Calculated properties

Crystal  System  Functional  Remark  Result
clean Ru(0001)  reaction [C4H9Si]H* + Hf(NMe2)4 → [C4H9Si]Hf(NMe2)3* + HNMe2 (Hf(NMe2)4 = tetrakis(dimethylamido)hafnium) at a full inhibitor layer of butylsilane (bound by SiH3(nBu) → SiC4H10* + H2; 6.3 per nm²), 1.57 nm² cell, gas at 10 Pa  transition-state theory on r2SCAN+rVV10  not checked against measurements; from a constrained structure, not a true saddle; the final products' energy is unknown; the reference layer relaxed to a lower form; with estimated vibrations  log10 of the net rate per site in s⁻¹ at 150 °C, ignoring competing reactions -133.2; log10 of the net rate per site in s⁻¹ at 250 °C, ignoring competing reactions -109.0; log10 of the net rate per site in s⁻¹ at 350 °C, ignoring competing reactions -92.6
clean W(110)  reaction Si(OH)(OtBu)3 → Si(OtBu)3* + OH* (Si(OH)(OtBu)3 = tris(tert-butoxy)(hydroxy)silane) at a full inhibitor layer of butanethiol (bound by BuSH → C4H9S* + ½ H2; 6.1 per nm²), less one molecule per cell,, 1.48 nm² cell, gas at 10 Pa  transition-state theory on rev-vdW-DF2//r2SCAN+rVV10  not checked against measurements; a surface atom is drawn up, over an unknown barrier; from a constrained structure, not a true saddle; its electronic state is in doubt; the reference layer relaxed to a lower form; with estimated vibrations  common logarithm of the forward reaction rate coefficient (per second, from the adsorbed state) at 250 °C -60.0